Be$_5$C$_6$N$_2$Si$_5$ (space group P3m1, no. 156) by r2SCAN meta-GGA -> mean atomic volume 8.7 Å³ per atom
NbPbSe$_3$ (space group Pma2, no. 28) by r2SCAN meta-GGA -> mean atomic volume 26.5 Å³ per atom
Cl$_3$RbTi (space group P6$_3$/mmc, no. 194) by r²SCAN+rVV10 -> mean atomic volume 25.4 Å³ per atom
Br$_2$InK (space group Cmcm, no. 63) by r²SCAN+rVV10 -> mean atomic volume 33.2 Å³ per atom